[HSE] SrCa2Au(110) (space group P4mm), 8.0 Å thick film: computed energy gap = 0.00 eV
[HSEsol] Sc2Au3Ag(110) (space group P4mm), 5.0 Å thick film: computed energy gap = 0.00 eV
[r²SCAN] TiMo6(100) (space group Fmmm), 7.8 Å thick film: computed energy gap = 0.00 eV
[HSE] HfGeTe, (100) thin film, approximately 10 Å thick, with Pb on the outermost Ge sites: computed energy gap = 0.00 eV
[r2SCAN+D3(BJ)] ordered ZrSe1.5Te0.5 (space group Cm) (remark: doubtful: the gap is so narrow that the bands may be crossed or inverted): computed energy gap = 0.11 eV
[HSE] SnSi3CGe3(010) (space group Amm2), 20.6 Å thick film: computed energy gap = 0.00 eV
[HSE] ordered HfAs0.5P0.5(10-10) (space group R-3m), 5.3 Å thick film: computed energy gap = 0.00 eV
[HSE] AgCd2AlS4 (space group I-42m): computed energy gap = 2.46 eV
[r²SCAN] Hf4InC2Sb (space group P-6m2), (11-20) surface, 6.7 Å film: computed energy gap = 0.00 eV
[mBEEF] SrMgAu5 (space group I-4m2): computed energy gap = 0.00 eV
[HSE] Ti2TaMn(110) (space group P4/mmm), 4.2 Å thick film: computed energy gap = 0.00 eV
[HSEsol] Hf3S3Se2Te (space group R3), two-dimensional structure, 2-layer stack: computed energy gap = 1.05 eV
[HSEsol] Mg2ZnTe3 (space group Cc): computed energy gap = 2.75 eV
[HSE] Au2Zn2In (space group I4/mmm): computed energy gap = 0.00 eV
[HSE] Y4AgIn (space group P4/mmm): computed energy gap = 0.00 eV
[HSE] MnFe2Ni2(110) (space group P4/mmm), 6.9 Å thick film: computed energy gap = 0.00 eV
[GW (G₀W₀@r2SCAN)] orthorhombic perovskite ZnGeO3: computed energy gap = 4.19 eV
[r2SCAN0] Li6Sn2SiF18 (space group P3): computed energy gap = 9.55 eV
[BLYP] FePd2Au(110) (space group P4/mmm), 5.9 Å thick film: computed energy gap = 0.00 eV
[HSE] Ta3W2Mo3 (space group Immm), (100) surface, 4.8 Å film: computed energy gap = 0.00 eV
[r2SCAN+D3(BJ)-ATM] InBiO4 (space group Cmmm): computed energy gap = 0.00 eV
[GGA-PBEsol] Mn2AgAuCu2Al2 (space group P-4m2): computed energy gap = 0.00 eV
[HSE] Ti3RuZn2, (101) thin film, thickness ≈ 9 Å, indexed as {310} in the underlying cubic cell, Zr substituted for the outermost Ti: computed energy gap = 0.00 eV
[LDA] La2Se3 (space group R-3c): computed energy gap = 2.11 eV [observed: La2Se3 (I-43d): band gap = 2.3 eV]